Calculated properties

| crystal | symmetry | system | experiment | method | result |
|---|---|---|---|---|---|
| orthorhombic Sc3Re2GeSi3 | Pnma | element: Ge | - | a learned potential, harmonic, on a structure that the potential relaxed and DFT didn't | lowest optical phonon at Γ (negative if imaginary) by a learned potential 45 cm⁻¹; highest phonon at Γ without the LO shift by a learned potential 432 cm⁻¹; lowest phonon among the waves that double the cell (negative if imaginary) by a learned potential 42 cm⁻¹; most imaginary phonon (negative, or 0 if there is none) by a learned potential 0 cm⁻¹; top of the phonon spectrum by a learned potential 432 cm⁻¹; mean phonon frequency by a learned potential 239 cm⁻¹ |
| Zr3Os4Al | R-3m | (10-17) surface | - | r²SCAN | work function 3.77 eV |
| orthorhombic Fe2Ir | Cmcm | - | - | r²SCAN | formation energy -0.16 eV per atom |
| cubic Ge3N4 (germanium(IV) nitride) | P-43m | - | Ge3N4 (γ, spinel, Fd-3m): shear modulus = 141 GPa (nanoindentation) | r²SCAN | shear modulus 110 GPa; Young's modulus 273 GPa |
| hexagonal LaTiSbO6 | P-6c2 | temperature: 300 | - | Boltzmann equation in PET-MAD, on a structure that the potential relaxed and DFT didn't | mean lattice thermal conductivity at 300 K by the Boltzmann equation in a learned potential 6.38 W/(m K); lattice thermal conductivity in its best direction at 300 K by the Boltzmann equation in a learned potential 6.84 W/(m K); lattice thermal conductivity in its worst direction at 300 K by the Boltzmann equation in a learned potential 6.15 W/(m K); ratio of the best direction's lattice thermal conductivity to the worst's at 300 K by the Boltzmann equation in a learned potential 1.11; mean lattice thermal conductivity with one isotope of each element at 300 K by the Boltzmann equation in a learned potential 6.42 W/(m K); mean width of the phonons, as a share of their frequency, at 300 K by the Boltzmann equation in a learned potential 1.73 % |
| orthorhombic K2Hf3O6(O2) | Pmmn | - | - | r²SCAN0 | theoretical least direct gap 4.99 eV; density 5.49 g/cm³; energy above competing phases 110 meV/atom |
| orthorhombic RhCuSi | Pnma | (100) surface plane | - | r²SCAN | work function 4.65 eV |
| LaN | I4mm | temperature: 300 | - | r²SCAN | lattice thermal conductivity along c at 300 K by the Boltzmann equation in r2SCAN 6.00 W/(m K) |